We ran LAK on r²SCAN geometries on InGaZnO4 (R3m) with Mn on 11.1% of the Zn sites (1.4×10²¹ cm⁻³) (crystal with Ga and Zn in separate layers, periodic array of neutral dopants, at the undoped r2SCAN lattice, no spin-orbit coupling) (remark: not checked against measurements) and found that its net magnetic moment per dopant is 5 μB, its Mn magnetic moment is 4.45 μB and its contribution of Mn's neighbours to the magnetic moment is 0.21 μB. When Mo_Sn-doped Zn2SnO4 (P4122) at 12.5% site fraction, 1.5×10²¹ Mo/cm³ (non-SOC calculation, ordered array of neutral impurities, host at its undoped r2SCAN lattice constants) is calculated with LAK on r²SCAN geometries (remark: not checked against measurements), the net magnetic moment per dopant is 2 μB, the Mo magnetic moment is 1.71 μB and the contribution of Mo's neighbours to the magnetic moment is 0.09 μB. When rutile GeO2 (P42/mnm) with Nb/(Nb+Ge) = 6.25% (2.2×10²¹ cm⁻³) (non-SOC calculation, ordered array of neutral impurities, host at its undoped r2SCAN lattice constants) is calculated with r²SCAN (remark: not checked against measurements), the net magnetic moment per dopant is 1 μB, the Nb magnetic moment is 0.76 μB and the contribution of Nb's neighbours to the magnetic moment is -0.05 μB. We ran HSE06 on r²SCAN+rVV10 geometries on Cl-doped 2H-MoSe2 (P63/mmc) with 2.08% of Se sites substituted (6.7×10²⁰ cm⁻³) (bulk van der Waals crystal, ordered neutral dopants, lattice fixed at undoped-host r2SCAN+rVV10 values, 3m site, without spin-orbit coupling) (remark: not checked against measurements; another form is close in energy, and other methods may prefer it; unreliable, as the coarse k-mesh may polarize the carriers falsely) and found that its net magnetic moment per dopant is 0.19 μB, its Cl magnetic moment is 0.00 μB and its contribution of Cl's neighbours to the magnetic moment is 0.19 μB. When AlN (P63mc) with C on 2.78% of the Al sites (1.3×10²¹ cm⁻³) (periodic array of neutral dopants, at the undoped r2SCAN lattice, site symmetry m, no spin-orbit coupling) is calculated with HSE06 on r²SCAN geometries (remark: not checked against measurements), the net magnetic moment per dopant is 1 μB, the C magnetic moment is 0.44 μB and the contribution of C's neighbours to the magnetic moment is 0.03 μB. We ran HSE06 on r²SCAN geometries on zinc-doped Si3Ge (P-4m2) containing 7.5×10²⁰ cm⁻³ of substitutional Zn_Si (2.08% of that sublattice) (ordered alloy, neutral dopant supercell, mm2 site bonded to 2 Si and 2 Ge, cell not relaxed after doping (undoped r2SCAN lattice), no spin-orbit) (remark: not checked against measurements; another form is close in energy, and other methods may prefer it; unreliable, as the coarse k-mesh may polarize the carriers falsely) and found that its net magnetic moment per dopant is 0.47 μB, its Zn magnetic moment is 0.03 μB and its contribution of Zn's neighbours to the magnetic moment is 0.12 μB. We ran TASK on r²SCAN geometries on R3m-phase InGaZnO4 doped on the Zn site at Ta/(Ta + Zn) = 11.1 at.% (1.4×10²¹ Ta atoms/cm³) (crystalline, Ga and Zn in distinct layers, ordered neutral dopants, lattice constants fixed at pristine r2SCAN values, dopant site symmetry m, SOC neglected) (remark: not checked against measurements; another form is close in energy, and other methods may prefer it) and found that its net magnetic moment per dopant is 1.15 μB, its Ta magnetic moment is 0.81 μB and its contribution of Ta's neighbours to the magnetic moment is -0.04 μB. When AlN (space group P63mc) doped with 3.0×10²¹ cm⁻³ Se (6.25% of the N sublattice) (non-SOC calculation, ordered array of neutral impurities, host at its undoped r2SCAN lattice constants) is calculated with TASK on r²SCAN geometries (remark: not checked against measurements; the structure may be peculiar to so small a cell), the net magnetic moment per dopant is 1 μB, the Se magnetic moment is 0.00 μB and the contribution of Se's neighbours to the magnetic moment is 0.26 μB.